Computed values

| Crystal | Space group | Method | Result |
|---|---|---|---|
| HfNb2Ga | Cmcm | DFT-r2SCAN | quadrupole coupling size (Ga) 21.2 MHz; highest NQR line (Ga) 10.8 MHz |
| LaGaAl | Pnma | DFT-r2SCAN | quadrupole coupling size (Ga) 23.2 MHz; highest NQR line (Ga) 11.7 MHz; field gradient Vzz (Al) 1.51 ×10²¹ V/m²; field gradient's asymmetry (Al) 0.50; quadrupole coupling size (Al) 5.36 MHz; highest NQR line (Al) 1.54 MHz |
| C9H22ClNO6 | P-1 | r2SCAN+rVV10 | quadrupole coupling size (Cl) 7.48 MHz; highest NQR line (Cl) 4.01 MHz |
| Pd6InGe | P4/mmm | DFT-r2SCAN | quadrupole coupling size (Ge) 2.80 MHz; highest NQR line (Ge) 0.467 MHz |
| Nb2VSb | P4_2/mmc | DFT-r2SCAN | quadrupole coupling size (V) 2.22 MHz; highest NQR line (V) 0.476 MHz; field gradient Vzz (Sb) 6.08 ×10²¹ V/m²; field gradient's asymmetry (Sb) 0.15; quadrupole coupling size (Sb) 79.8 MHz; highest NQR line (Sb) 23.8 MHz |
| GdNi2B2C | I4/mmm | DFT-r2SCAN | quadrupole coupling size (Ni) 10.6 MHz; highest NQR line (Ni) 5.30 MHz; field gradient Vzz (B) -1.20 ×10²¹ V/m²; field gradient's asymmetry (B) 0.00; quadrupole coupling size (B) 1.18 MHz; highest NQR line (B) 0.589 MHz |
| TiTaRh | Cmcm | DFT-r2SCAN | quadrupole coupling size (Ta) 678 MHz; highest NQR line (Ta) 141 MHz; field gradient Vzz (Rh) 4.03 ×10²¹ V/m²; field gradient's asymmetry (Rh) 0.65 |
| La2Pt3Al4Ge | P-4m2 | DFT-r2SCAN | quadrupole coupling size (Ge) 69.5 MHz; highest NQR line (Ge) 11.6 MHz |
| BaMgIn2Sn | Imm2 | DFT-r2SCAN | quadrupole coupling size (Mg) 4.37 MHz; highest NQR line (Mg) 1.29 MHz; field gradient Vzz (Sn) -16.3 ×10²¹ V/m²; field gradient's asymmetry (Sn) 0.14 |
| C18H14BrN3O2S | P-1 | r2SCAN+rVV10 | quadrupole coupling size (Br) 536 MHz; highest NQR line (Br) 268 MHz |
| LaAlSi | I41md | DFT-r2SCAN | quadrupole coupling size (Al) 1.38 MHz; highest NQR line (Al) 0.368 MHz; field gradient Vzz (Si) -1.36 ×10²¹ V/m²; field gradient's asymmetry (Si) 0.74 |
| Y4N2S | C2/m | DFT-r2SCAN | quadrupole coupling size (S) 3.26 MHz; highest NQR line (S) 1.75 MHz |
| Sc2Pd5Al | Pbam | DFT-r2SCAN | quadrupole coupling size (Al) 5.40 MHz; highest NQR line (Al) 1.49 MHz |
| Nb2Ni3Al | P6_3/mmc | DFT-r2SCAN | quadrupole coupling size (Ni) 4.84 MHz; highest NQR line (Ni) 2.72 MHz; field gradient Vzz (Al) -0.62 ×10²¹ V/m²; field gradient's asymmetry (Al) 0.00; quadrupole coupling size (Al) 2.20 MHz; highest NQR line (Al) 0.661 MHz |
| scheelite gadolinium vanadate | - | DFT-r2SCAN | quadrupole coupling size (V) 5.83 MHz; highest NQR line (V) 1.25 MHz; field gradient Vzz (O) 2.99 ×10²¹ V/m²; field gradient's asymmetry (O) 0.60; quadrupole coupling size (O) 1.85 MHz; highest NQR line (O) 0.523 MHz |
| CaPd2B | P6_222 | DFT-r2SCAN | quadrupole coupling size (Pd) 112 MHz; highest NQR line (Pd) 30.3 MHz; field gradient Vzz (B) -0.94 ×10²¹ V/m²; field gradient's asymmetry (B) 0.81; quadrupole coupling size (B) 0.920 MHz; highest NQR line (B) 0.508 MHz |
| Nb2Co2Ga | Immm | DFT-r2SCAN | quadrupole coupling size (Co) 31.1 MHz; highest NQR line (Co) 6.27 MHz; field gradient Vzz (Ga) 7.82 ×10²¹ V/m²; field gradient's asymmetry (Ga) 0.72; quadrupole coupling size (Ga) 32.3 MHz; highest NQR line (Ga) 17.5 MHz |
| CaMg2At6 | C2/m | r2SCAN+rVV10 | quadrupole coupling size (Mg) 0.351 MHz; highest NQR line (Mg) 0.094 MHz |
| Ti8ZnBi2 | C2/m | DFT-r2SCAN | quadrupole coupling size (Bi) 170 MHz; highest NQR line (Bi) 28.3 MHz |
| ScTiMo2C3 | Cm | DFT-r2SCAN | quadrupole coupling size (Ti) 25.8 MHz; highest NQR line (Ti) 5.08 MHz |
| CsNiScF6 | Imma | r2SCAN+U | quadrupole coupling size (Ni) 13.6 MHz; highest NQR line (Ni) 6.81 MHz; field gradient Vzz (Sc) 2.72 ×10²¹ V/m²; field gradient's asymmetry (Sc) 0.48; quadrupole coupling size (Sc) 14.5 MHz; highest NQR line (Sc) 3.02 MHz |
| Zr4ZnGeC2 | P-6m2 | DFT-r2SCAN | quadrupole coupling size (Ge) 107 MHz; highest NQR line (Ge) 17.8 MHz; field gradient Vzz (C) 0.09 ×10²¹ V/m²; field gradient's asymmetry (C) 0.00 |
| ZnCoP2O7 | C2 | r2SCAN+U | quadrupole coupling size (Co) 113 MHz; highest NQR line (Co) 23.1 MHz; field gradient Vzz (P) 6.58 ×10²¹ V/m²; field gradient's asymmetry (P) 0.05 |
| Na2TiV2S6 | C2/m | DFT-r2SCAN | quadrupole coupling size (Ti) 15.2 MHz; highest NQR line (Ti) 3.22 MHz; field gradient Vzz (V) -2.57 ×10²¹ V/m²; field gradient's asymmetry (V) 0.56; quadrupole coupling size (V) 3.23 MHz; highest NQR line (V) 0.670 MHz |
| Ca2CoRh4B4 | Fmmm | DFT-r2SCAN | quadrupole coupling size (Co) 29.7 MHz; highest NQR line (Co) 6.36 MHz; field gradient Vzz (B) 0.85 ×10²¹ V/m²; field gradient's asymmetry (B) 0.91; quadrupole coupling size (B) 0.830 MHz; highest NQR line (B) 0.469 MHz |
| CsK2GaSb2 | Ibam | r2SCAN+rVV10 | quadrupole coupling size (K) 3.87 MHz; highest NQR line (K) 1.95 MHz; field gradient Vzz (Ga) 0.97 ×10²¹ V/m²; field gradient's asymmetry (Ga) 0.85; quadrupole coupling size (Ga) 4.02 MHz; highest NQR line (Ga) 2.24 MHz |
| Co(O2)F4 | P-1 | r2SCAN+U+rVV10 | quadrupole coupling size (O) 7.76 MHz; highest NQR line (O) 2.25 MHz |
| RbNaAg2Se2 | P-3m1 | r2SCAN+rVV10 | quadrupole coupling size (Na) 0.706 MHz; highest NQR line (Na) 0.353 MHz; field gradient Vzz (Ag) 13.5 ×10²¹ V/m²; field gradient's asymmetry (Ag) 0.00; field gradient Vzz (Se) -14.6 ×10²¹ V/m²; field gradient's asymmetry (Se) 0.00 |
| BaNiUS3 | Cmcm | DFT-r2SCAN | quadrupole coupling size (Ni) 4.10 MHz; highest NQR line (Ni) 2.20 MHz |
| RbMgNpBr6 | P-31c | r2SCAN+U | quadrupole coupling size (Mg) 0.626 MHz; highest NQR line (Mg) 0.184 MHz; field gradient Vzz (Br) -10.1 ×10²¹ V/m²; field gradient's asymmetry (Br) 0.41; quadrupole coupling size (Br) 75.0 MHz; highest NQR line (Br) 38.6 MHz |
| CsHIF7 | P-1 | DFT-r2SCAN | quadrupole coupling size (H) 0.140 MHz; highest NQR line (H) 0.106 MHz; field gradient Vzz (I) -31.8 ×10²¹ V/m²; field gradient's asymmetry (I) 0.05; quadrupole coupling size (I) 530 MHz; highest NQR line (I) 159 MHz |
| RbCuThSe3 | Cmcm | r2SCAN+rVV10 | quadrupole coupling size (Cu) 1.70 MHz; highest NQR line (Cu) 0.974 MHz; field gradient Vzz (Th) -8.50 ×10²¹ V/m²; field gradient's asymmetry (Th) 0.88; quadrupole coupling size (Th) 639 MHz; highest NQR line (Th) 172 MHz |